Computed values

| Crystal | Space group | System | Method | Remark | Density of states within about 0.4 eV of the Fermi level [states/eV per atom] |
|---|---|---|---|---|---|
| AuCuSn₂ | P-3m1, No. 164 | gold-site mercury (HgAu), 11.1% Hg doping | GGA-PBEsol | doubtful: differences from other cells or methods may come from unequal k-meshes, smearings or other settings | 0.347 |
| Au₅CuSn₆ | P-3m1, No. 164 | neutral missing tin atom (VSn) (site 1 of 3), 36-atom simulation cell | r2SCAN+rVV10 | - | 0.340 |
| Ge₃Sb₂Se₆ | Cm, No. 8 | - | r2SCAN+rVV10 | - | 0.146 |
| MoN | P6₃/mmc, No. 194 | nitrogen-site oxygen (ON), on 1 of 16 sublattice sites | GGA-PBEsol | - | 0.456 |